DFT results

At the transition-state theory on rev-vdW-DF2//r²SCAN+rVV10 level, the reaction O-[C3H9Si]* + Hf(NMe2)4 → O-Hf(NMe2)3* + [C3H9Si]NMe2 (Hf(NMe2)4 = tetrakis(dimethylamido)hafnium) at a full inhibitor layer of (dimethylamino)trimethylsilane (bound by SiMe3(NMe2) + H* → SiC3H9* + C2H7N; 2.0 per nm²), less one molecule per cell, on β-Si3N4(0001) slab carrying 6.0 OH and 6.0 NH surface groups per nm² (surface cell area 1.50 nm², p = 10 Pa) (remark: not checked against measurements; an unconfirmed saddle; the slab has a lower form; with estimated vibrations) shows a log k (base 10, k in s⁻¹) for the surface reaction from the adsorbed state at 250 °C of -10.9.
According to transition-state theory on optB88-vdW//r²SCAN+rVV10, the reaction O-[C3H9Si]* + Hf(NMe2)4 → O-Hf(NMe2)3* + [C3H9Si]NMe2 (Hf(NMe2)4 = tetrakis(dimethylamido)hafnium) at a full inhibitor layer of methoxytrimethylsilane (bound by SiMe3(OMe) + H* → SiC3H9* + CH4O; 2.5 per nm²) on amorphous HfO2 surface bearing 6.7 OH groups per nm² (surface cell area 1.19 nm², p = 10 Pa) (remark: not checked against measurements; an unconfirmed saddle; one patch of a glass that a learned potential made; other bonds change too; with estimated vibrations) has a log k (base 10, k in s⁻¹) for the surface reaction from the adsorbed state at 250 °C of -10.8.
According to transition-state theory on ωB97M-V//r²SCAN+rVV10, the reaction O-H* + Mo(NtBu)2(NMe2)2 → O-Mo(NtBu)(NHtBu)(NMe2)2* (Mo(NtBu)2(NMe2)2 = bis(tert-butylimido)bis(dimethylamido)molybdenum) on methyl-terminated amorphous SiO2 with residual OH (2.8 Si-CH3 and 1.4 OH per nm²), a model of SiOCH (surface cell area 1.45 nm², p = 10 Pa) (remark: r2SCAN+rVV10 missed its lab check on sticking probabilities; one patch of a glass that a learned potential made; the slab may have a lower form; with estimated vibrations) has a log k (base 10, k in s⁻¹) for the surface reaction from the adsorbed state at 250 °C of 7.5.
According to transition-state theory on rev-vdW-DF2//r²SCAN+rVV10, the reaction [C5H7O2]* + MoCp2H2 → H* + [C5H7O2]MoH(C5H5)2 (MoCp2H2 = bis(cyclopentadienyl)dihydridomolybdenum) at a full inhibitor layer of acetylacetone (enol) (bound by Hacac + OH* → C5H7O2* + H2O; 3.6 per nm²) on amorphous Al2O3 surface bearing 7.2 OH groups per nm² (surface cell area 1.11 nm², p = 10 Pa) (remark: not checked against measurements; from a constrained structure, not a true saddle; one patch of a glass that a learned potential made; the slab has a lower form; with estimated vibrations) has a log k (base 10, k in s⁻¹) for the surface reaction from the adsorbed state at 250 °C of -71.6.
According to transition-state theory on optB88-vdW//r²SCAN+rVV10, the reaction [C2F3O2]* + HfCp(NMe2)3 → NMe2* + [C2F3O2]Hf(C5H5)(NMe2)2* (HfCp(NMe2)3 = (cyclopentadienyl)tris(dimethylamido)hafnium) at a full inhibitor layer of CF3COOH (bound by CF3COOH → C2O2F3* + ½ H2; 6.3 per nm²), less one molecule per cell, on bare Ru(0001) (1.57 nm² cell, gas at 10 Pa) (remark: not checked against measurements; from a constrained structure, not a true saddle; the adsorbed precursor is ionized, so this holds only at about one per cell; with estimated vibrations) has a log k (base 10, k in s⁻¹) for the surface reaction from the adsorbed state at 250 °C of -35.8.